DFT results

Within harmonic transition-state theory on optB88-vdW//rev-vdW-DF2, the reaction CHNH2* → CNH2* + H* on Rh(111) (remark: the same calculation in rev-vdW-DF2 missed its lab check on barriers) is found to have a log10(k_f/s⁻¹) at 200 °C of 9.9, a log10(k_f/s⁻¹) at 300 °C of 10.7, a log10(k_f/s⁻¹) at 400 °C of 11.2 and a base-10 logarithm of the per-site reverse rate constant in s⁻¹ at 300 °C and unit coverages of 4.3.

Within HSE06 on r²SCAN geometries, an O atom (neighbours Zn at 1.91 Å (which has 3 O), Zn at 2.01 Å (4 O), Zn at 2.05 Å (4 O), Zn at 2.08 Å (4 O); 3.82 Å from the defect) at an O vacancy holding one H (charge 0; as H on metal; the missing O was bonded to 5 Zn; nearest metals Zn at 2.0 Å, Zn at 2.2 Å, Zn at 2.2 Å, Zn at 2.4 Å and Zn at 2.4 Å) in amorphous ternary oxide containing gallium and zinc in a mole ratio of 1 to 5 (remark: not checked against measurements; a learned potential made the glass; it may ionize in a larger cell; this form is never the stable one in HSE06) is found to have an oxygen-17 isotropic hyperfine coupling (HFC) of -49.7 MHz, a principal ¹⁷O HFCC (smallest in magnitude) of -39.3 MHz, a principal value of A(¹⁷O) with the second-largest magnitude of -39.8 MHz and a ¹⁷O HFC tensor principal value of greatest magnitude of -69.9 MHz.

Within ωB97M-V//ωB97X-D3(BJ), gaseous SbH(NHMe)2 (name: hydridobis(methylamido)antimony) is found to have an energy of the optimised cation relative to the vertically ionised molecule of -0.52 eV.

Within r²SCAN+rVV10, bare W(110) following hydrogen adsorption, 14.2 × 10¹⁴ cm⁻² H added (cell area 0.85 nm²) (remark: from a provisional projection) is found to have an average H–W ICOHP of added H bonded to 3 W of -1.66 eV and an ICOBI-derived mean bond order of H–W bonds formed by added H having 3 W in the first coordination shell of 0.22.

the gas-phase reaction WBr3 → WBr2 + Br was studied in a collision-limit estimate on CCSD(T)//PBE0-D3(BJ) with Lindemann falloff (remark: not checked against measurements; a ground state's spin is unsure), where its log10 of the upper-bound rate coefficient in s⁻¹ (300 °C, 100 Pa N2 buffer gas) equals -19.1.

regular O site near the interface between amorphous InGaZnO4 and amorphous SiO2 on top of it (1.5 Å into the amorphous SiO2 from interface 2, total charge +1, reaction: among the atoms of O-H, a step that breaks Ga-O, Zn-O, Zn-O and O-H and forms Ga-O and O-H) was studied in HSE06 (remark: one path at one site in one model; a more direct path may be much lower; an end point may not be fully relaxed; more than one step, with one saddle converged; not checked against measurements), where its E_TS − E_FS equals 1.03 eV.

Within DD-r²SCAN, interstitial B in BN (F-43m) (in its lowest form at each charge) (remark: not checked against measurements) is found to have a relaxation volume of the defect with charge +1, electron chemical potential at the VBM of 11.0 Å3, a relaxation volume in charge state +1 with the Fermi level at the conduction band minimum of 11.6 Å3, a minimum dE_f/dε over defect orientations for biaxial tensile strain in the (001) plane, q = +1, E_F at the VBM of -568 meV/%, a maximum dE_f/dε over defect orientations for biaxial tensile strain in the (001) plane, q = +1, E_F at the VBM of -193 meV/%, a strain derivative of the defect formation energy for uniaxial stress along [110] (tensile strain positive), charge state +1, E_F at the VBM, minimum over defect orientations of -287 meV/% and a maximum strain derivative of the defect formation energy over orientations, uniaxial tension along [110], charge state +1, Fermi level at the VBM of -97 meV/%.

Within transition-state theory on r²SCAN+rVV10, the reaction C5H7O2* + H2O → Hacac + OH* at a full inhibitor layer of acetylacetone (enol) (bound by Hacac → C5H7O2* + ½ H2; 2.5 per nm²) on clean Ru(0001) surface (cell footprint 1.57 nm², gas pressure set to 10 Pa) (remark: this method missed its lab check on layers' densities and losses) is found to have an E_a,des of the gaseous product at 250 °C (Arrhenius) of 1.41 eV, a lg(A/s⁻¹), desorption of the gaseous product, T = 250 °C of 19.8 and a lg(k_des/s⁻¹) for gaseous product desorption, T = 250 °C of 6.2.

The reaction O-[C4H12NSi]* + AlMe3 → O-AlMe2* + [C4H12NSi]Me (AlMe3 = trimethylaluminium) at a full inhibitor layer of bis(dimethylamino)dimethylsilane (bound by SiMe2(NMe2)2 + H* → SiC4H12N* + C2H7N; 2.1 per nm²) on a-SiO2 with a surface OH coverage of 4.1 per nm² (supercell area of 1.45 nm²) was studied in rev-vdW-DF2//r²SCAN+rVV10 (remark: not checked against measurements; one patch of a glass that a learned potential made; the slab has a lower form), where its energy of the transition state with respect to the separated reactants equals 0.74 eV, its reaction barrier from the adsorbed state equals 1.86 eV and its reaction energy before product desorption, relative to the separated reactants equals -1.30 eV.

the aqueous equilibrium [VOF2(HF)(H2O)2]⁺ + HF ⇌ [VOF2(HF)2(H2O)]⁺ + H2O was studied in PBE0-D3(BJ)/SMD//B3LYP-D4 with no outer waters (remark: not checked against measurements, and ωB97M-V/SMD's mean absolute error on binding constants is 8.1 log units), where its log10 equilibrium constant (25 °C) equals -11.2.

Within harmonic transition-state theory on RPBE//rev-vdW-DF2, cleavage of CHCHCCHCH* into CHCHC* and C2H2* on PtSi(011) terminated by Si (axis convention b < a < c) (remark: a lower minimum than the products' lies just after the saddle) is found to have a base-10 logarithm of the per-site reverse rate constant in s⁻¹ at 300 °C and unit coverages of 1.5.

Within harmonic transition-state theory on RPBE//rev-vdW-DF2, the reaction SiIOCH3* → CH3O* + SiI* on Si-terminated NbSi2(10-12) (remark: the surface itself rearranges; the barrier may be too low, as DFT didn't follow the whole path) is found to have a log10(k_f/s⁻¹) at 200 °C of 12.6, a log10(k_f/s⁻¹) at 300 °C of 12.7 and a log10(k_f/s⁻¹) at 400 °C of 12.7.

A nearest-neighbor V_Ga–F_N pair in α-gallium nitride (charge +2, spin 3/2, about Cs symmetry, nucleus: Ga with 4 N at 1.93 to 1.94 Å, 1.93 Å from the atom with the most spin, mean of 2 alike, the higher in isotropic coupling's size of 2 such) was studied in PBEsol on HSE06 geometries (remark: a state with opposed spins is lower; the ground state is unsure), where its nuclear quadrupole coupling constant (NQCC) of gallium-69 equals 6.73 MHz and its net unpaired spin inside the atomic Voronoi polyhedron equals 0.000 electrons.

Within PBEsol, the TiN(100)-supported In_4 cluster (bare support) (lowest-energy geometry found, no chemical reaction with the support) (remark: the same calculation in r2SCAN+rVV10 missed its lab check) is found to have an energy gain per atom on clustering of isolated adatoms (positive if clustering is favourable) of 0.65 eV, an energy to remove one atom from the cluster as an isolated adatom of 1.11 eV, a per-atom atomization energy of the supported cluster, to free atoms and the bare surface of 2.52 eV and an energy cost of dividing into two surface-bound clusters with 2 and 2 atoms of 0.96 eV.

An In atom (bonded to 5 O at 2.05 to 2.33 Å) in amorphous phase of In-Ga-Zn-O with 2:1:2 cation stoichiometry (pristine structure from quench run 3) was studied in LAK on r²SCAN geometries (remark: such values missed their lab check, which had only other elements; a learned potential made the glass), where its ¹¹⁵In NQCC (C_Q) equals -288 MHz.

A B atom (in BCl2; bonded to 2 Cl, and to Si of the surface) of reacted BCl3 (split into BCl2 (on Si) and Cl (on Si)) on adsorbate-free Si(100) with buckled Si-Si dimers in a p(2×2) arrangement (surface concentration Γ = 0.85 nm⁻²) was studied in HSE06 ΔSCF on r²SCAN+rVV10 geometries (remark: not checked against measurements; other products may be lower; less sure, as electrons probably drifted into a level that the hole pulls down), where its E_B(B 1s) − E_B(B 1s of B bonded to 3 Cl in gas-phase BCl3) equals -3.77 eV.